{"formula": "Fe6TeSe5", "sg": "R3, No. 146", "case": "at 8 GPa", "xc": "DFT-r2SCAN", "average volume per atom [Å3/atom]": 16.6}